We ran r²SCAN on Sc₂Fe₂Si₂C [C2/m, No. 12] and found that its net magnetization is 0.0 μB per atom. We ran r²SCAN+U on Rb₂NiNp₃O₁₂ [C2/m, No. 12] and found that its magnitude of the Ni spin magnetic moment with spin-orbit coupling is 1.67 μB and its total spin mag. moment incl. SO coupling is 2.95 μB per formula unit. When Tl2BaMoCl8 [P2/m] is calculated with r²SCAN+U+rVV10, the net magnetization is 0.0 μB per atom. We ran r²SCAN on Pd₇GeSb₂ [I4/mmm, No. 139] and found that its Drude plasma energy ħΩ_p is 3.79 eV, its √⟨v_F²⟩ is 6.57 ×10⁵ m/s, its resistivity–mean free path product (ρλ) is 23.8 ×10⁻¹⁶ Ω m², its lowest Drude plasma frequency is 3.76 eV, its ωp,max is 3.81 eV and its product of resistivity and electron mean free path along the most favourable axis is 23.1 ×10⁻¹⁶ Ω m². We ran r²SCAN on Tl2CeCu2S4 [C2/m] and found that its zz component of the Tl electric-field-gradient tensor in its principal axis system is -3.36 ×10²¹ V/m², its Tl quadrupolar asymmetry parameter ηQ is 0.04, its zz component of the Cu electric-field-gradient tensor in its principal axis system is -0.82 ×10²¹ V/m², its Cu quadrupolar asymmetry parameter ηQ is 0.77, its magnitude of the Cu quadrupole coupling constant is 4.38 MHz and its max. NQR freq. (Cu) is 2.40 MHz. We ran r²SCAN on LaAuGe3 [I4mm] and found that its DOS at the Fermi level (SOC included) is 0.40 per eV per atom. When NaPtTeO₆ [P3̄1c, No. 163] is calculated with r²SCAN, the PDOS(EF) of platinum 5d orbitals per eV per atom of Pt is 1.34, the PDOS(EF) of tellurium 5s orbitals per eV per atom of Te is 0.011, the PDOS(EF) of tellurium 5p orbitals per eV per atom of Te is 0.035 and the PDOS(EF) of oxygen 2p orbitals per eV per atom of O is 0.45. We ran r²SCAN on LaMgFe₂Al₇ [Pbam, No. 55] and found that its volume scaling exponent of the magnetic moment is 2.26 and its bulk modulus −V(∂P/∂V) is 86.5 GPa.